CdIn$_2$SiP$_4$ (I$\bar{4}$2m, tetragonal) | a fit to the RPA's screening (on r²SCAN's bands) | screening parameter μ 1.21 Å⁻¹
NiP$_2$ (Pnma, orthorhombic) | r²SCAN | density 4.49 g/cc | signed distance to the hull of all other phases (positive above) 62 meV/atom | cohesive energy (E$_{coh}$) 4.18 eV per atom | DOS at E$_F$ 0.05 per eV per atom [measured: NiP2 (phase not stated): density = 4.7 g/cm³ (synthesised at 65 kbar)]
HoSI (Pmmn) | r²SCAN | valence-band deformation potential 1.9 eV
KCu$_{10}$Se$_2$ (P4/mmm, tetragonal) | r²SCAN | V/N 15.1 A^3/atom
Ba2ThMn2Sb4 (C2/m) | r²SCAN | heat of formation -0.97 eV per atom
PbGe2Se3 (Cmc21) | optB88-vdW | magnetic moment 0.00 μ_B/atom
CsGa$_3$Ge$_3$Te$_2$ (Amm2, orthorhombic) | r²SCAN | computed VBM–CBM gap 0.00 eV
MgCu2Si (P63/mmc) | r²SCAN | density 5.26 g/cc | signed distance to the hull of all other phases (positive above) 67 meV/atom | cohesive energy (E$_{coh}$) 3.67 eV per atom | DOS at E$_F$ 0.36 per eV per atom
PtHf$_2$N$_2$Se$_2$ (C2/m, monoclinic), temperature: 300 | Boltzmann equation in PET-MAD, on a structure that the potential relaxed and DFT didn't | average phonon thermal conductivity at 300 K from Boltzmann transport with an ML potential 10.08 W/(m K) | lattice contribution to the thermal conductivity at 300 K, maximum over all directions (Boltzmann transport, machine-learnt potential) 13.39 W/(m K) | lattice thermal conductivity along the least conductive direction at 300 K (BTE, machine-learned potential) 6.33 W/(m K) | max-to-min anisotropy ratio of the phonon thermal conductivity at 300 K from BTE calculations with a machine-learned force field 2.11 | average lattice thermal conductivity without isotope scattering at 300 K from the Boltzmann transport equation with a machine-learned interatomic potential 10.22 W/(m K) | avg. phonon linewidth/frequency (300 K, BTE, ML potential) 0.9 %
Th3SiC (Cmcm) | PBEsol | isochoric thermal pressure coefficient γ$_V$ at 300 K calculated with PBEsol 2.00 MPa/K | abs((∂p/∂T)_V) (PBEsol, 300 K) 2.00 MPa/K
Ca$_2$SbN$_3$ (C2/m, monoclinic) | HSE06 | computed VBM–CBM gap 2.32 eV
Cs$_2$TlAsBr$_6$ (R$\bar{3}$, rhombohedral) | r²SCAN+rVV10 | V/N 36.7 A^3/atom
Ag3TeS3I (R3m) | r²SCAN+rVV10 with independent particles and HSE06's gap | high-frequency dielectric constant ε$_∞$ in the independent-particle approximation 7.10 | polarization anisotropy of the absorption onset 0.09 eV | photovoltaic efficiency limit for an absorber thickness of 500 nm 19.5 % | absorption coefficient at 589 nm 1.19 per μm
CaPtAl$_2$ (Cmcm, orthorhombic) | r²SCAN | width of the hyperbolic energy window 0.00 eV | CIELAB chroma 5 | L* value 75 | redness (a*) 5 | CIELAB yellow-blue coordinate b* 2 | lowest of the three principal plasma energies 3.70 eV
Ba$_3$Ag$_2$Ge$_2$Te (R$\bar{3}$m, rhombohedral) | PBEsol | density 6.06 g/cc | DOS at E$_F$ 0.83 per eV per atom
CsPbClF2 (Amm2) | PBEsol | V/N 26.2 A^3/atom